Simulation summary

Task: estimate the ωB97M-V/SMD//B3LYP-D4 with 12 explicit outer waters plus a DLPNO-CCSD(T) correction found without them result for the aqueous speciation reaction [RuO<sub>4</sub>] + H<sub>2</sub>O = [RuO<sub>4</sub>(OH)]^- + H^+ (remark: the same calculation in ωB97M-V/SMD missed its lab check; the method's mean absolute error on like measurements is 1.9 log units; a large T1 diagnostic; a relaxation didn't converge).
Answer: acid dissociation exponent at 25 °C 15.8

Q: What does LAK ΔSCF on r2SCAN geometries give for a Zn atom (with a share of the trapped electrons; neighbours O at 1.99, 2.04 and 2.06 Å; nearest metal Ga at 2.57 Å; 1.63 Å from the defect) at an O vacancy (charge 0; the missing O was bonded to 1 Ga and 2 Zn; nearest metals Ga at 1.5 Å, Zn at 1.6 Å, Zn at 2.0 Å, Ga at 3.1 Å and Zn at 3.6 Å) in a-Ga-Zn-O (cation ratio Ga:Zn = 1:2) (remark: not checked against measurements; a learned potential made the glass)?
A: The core-electron binding energy shift ΔCEBE of Zn 2p from the Zn mean in the defect-free film is 0.03 eV.

Task: estimate the BEEF-vdW + harmonic transition-state theory on rescaled rev-vdW-DF2 geometries and vibrations result for hydrogen outdiffusion at the silicon-terminated (111) surface of C54 TiSi<sub>2</sub> (axes a < b < c, the most weakly bound atom of an adsorbed layer of 10.3 H atoms/nm² (7 per cell), with the others left on the surface, from its most stable site 2.15 to 4.3 Å deep to that up to 2.15 Å deep, no tunneling) (remark: not checked against measurements; the clean surface is partly reconstructed; the shallow and deep sites lie at nearly one depth; the layer reconstructs the surface, and other reconstructions may be lower).
Answer: log₁₀(k/s⁻¹) at 200 °C 12.0, log₁₀(k/s⁻¹) at 300 °C 12.2 and log₁₀(k/s⁻¹) at 400 °C 12.4

Q: What does r2SCAN-D4//PBE0-D3(BJ) give for the gas-phase reaction MoOCl3 + SiH4 → Mo(O)HCl2 + SiH3Cl (remark: not checked against measurements)?
A: The heat of reaction at 298 K (ΔH, negative if exothermic) is 16.1 kJ mol⁻¹.